DFT results

## manganese(II) pyrovanadate (space group P-1, no. 2), neutral vanadium antisite on the Mn site, 66 atoms/cell
HSE12 results
theoretical electronic gap between occupied and empty levels: 1.658 eV
net spin magnetization integrated over the cell: 58 μB
maximum site-projected spin moment: 4.575 μB

## AlGaSb2 (space group R3m, no. 160), neutral V_Sb defect (next to 4 Al), 32 atoms/cell
HSE06 hybrid DFT results
theoretical electronic gap between occupied and empty levels: 0.000 eV

## Sn2Pb3MgSe6 (space group P3m1, no. 156), neutral Pb_Se defect (site 6 of 6), 36 atoms/cell
r2SCANh results
remark: doubtful: the moment doesn't fit the electron count, so bands are partly filled on this k-mesh
theoretical electronic gap between occupied and empty levels: 0.000 eV
net spin magnetization integrated over the cell: 1.5 μB
maximum site-projected spin moment: 0.290 μB

## dialuminum tritelluride (space group I4_1md, no. 109), Si_Al defect, on 1 of 12 sublattice sites
r2SCAN meta-GGA results
theoretical electronic gap between occupied and empty levels: 0.000 eV

## Ga8Se3S5 (space group P1, no. 1), neutral V_Ga defect (site 2 of 8), 32 atoms/cell
r2SCANh results
theoretical electronic gap between occupied and empty levels: 0.000 eV

## Ti3Si5C8 (space group Pm), neutral C vacancy (site 6 of 8), 32-atom cell
HISS results
theoretical electronic gap between occupied and empty levels: 0.099 eV
maximum site-projected spin moment: 0.387 μB

## Cu2MgP2O8 (space group P1, no. 1)
r2SCANh results
theoretical electronic gap between occupied and empty levels: 2.732 eV
maximum site-projected spin moment: 0.781 μB

## In5Ga2As3Sb4 (space group Cm)
r2SCAN+D3(BJ)-ATM results
theoretical electronic gap between occupied and empty levels: 0.000 eV

## platinum dinitride (space group Pa-3, no. 205), Mn_Pt defect, Mn doping level: 12.5%
DFT (PBEsol) results
theoretical electronic gap between occupied and empty levels: 0.117 eV

## Ga3P2As (space group C2/m, no. 12), neutral V_P defect (next to 1 As and 3 Ga), 36 atoms/cell
DFT (PBEsol) results
theoretical electronic gap between occupied and empty levels: 0.000 eV

## ReSc6O12 (space group R-3, no. 148), neutral V_O defect (4-fold site), 38 atoms/cell
r2SCAN meta-GGA results
theoretical electronic gap between occupied and empty levels: 0.404 eV

## PdZrSi (space group Pnma, no. 62), Nb_Zr defect, on 1 of 8 sublattice sites
mBEEF results
theoretical electronic gap between occupied and empty levels: 0.000 eV

## In7N2PAs4 (space group Imm2, no. 44)
r2SCAN+D3(BJ)-ATM results
theoretical electronic gap between occupied and empty levels: 0.000 eV

## In3Ga3As4Sb2 (space group Pmm2), neutral Sb-on-Ga antisite (site 3 of 3), 24-atom cell
HSE06 hybrid DFT results
theoretical electronic gap between occupied and empty levels: 0.000 eV

## SnSiGe2 (space group Pmc2_1, no. 26), Pb_Sn defect (site 1 of 2), on 1 of 8 sublattice sites
vdW-DF3-opt1 results
theoretical electronic gap between occupied and empty levels: 0.000 eV

## Mo2WS5Te (space group P3m1, no. 156), Se_Te defect, on 1 of 7 sublattice sites
vdW-DF2 results
theoretical electronic gap between occupied and empty levels: 0.070 eV

## Be2BO3F (space group R-3c), Si substituting for B, 1 in 6
r2SCAN meta-GGA results
theoretical electronic gap between occupied and empty levels: 2.538 eV

## strontium orthogermanate (space group P2_1/m, no. 11), neutral V_Sr defect (site 1 of 2), 28 atoms/cell
DD-RSH-CAM results
theoretical electronic gap between occupied and empty levels: 4.138 eV
net spin magnetization integrated over the cell: 2 μB
maximum site-projected spin moment: 0.708 μB

## AuKI4O12 (space group P1, no. 1), Sn_I defect (site 3 of 4), Sn doping level: 8.33%
CAM-B3LYP results
theoretical electronic gap between occupied and empty levels: 3.859 eV
net spin magnetization integrated over the cell: 1 μB
maximum site-projected spin moment: 0.410 μB

## TiSn2Pt2Se10 (space group P3m1), Sb substituting for Pt (site 1 of 2), 1 in 6
rVV10 results
theoretical electronic gap between occupied and empty levels: 0.000 eV

## CoAgF4 (space group P2/m, no. 10)
HSE06 hybrid DFT results
theoretical electronic gap between occupied and empty levels: 1.911 eV
maximum site-projected spin moment: 3.230 μB

## AlIn3P3Sb (space group Pm, no. 6), neutral Sb_i defect, 32 atoms/cell
DFT-LDA results
theoretical electronic gap between occupied and empty levels: 0.000 eV

## InHgTlCl6 (space group P312, no. 149), neutral H_i defect, 27 atoms/cell
DD-RSH-CAM results
theoretical electronic gap between occupied and empty levels: 2.369 eV
net spin magnetization integrated over the cell: 1 μB
maximum site-projected spin moment: 0.474 μB

## Sn2GeS3Se3 (space group P3m1, no. 156), As_S defect (site 2 of 3), on 1 of 12 sublattice sites
BEEF-vdW results
theoretical electronic gap between occupied and empty levels: 0.000 eV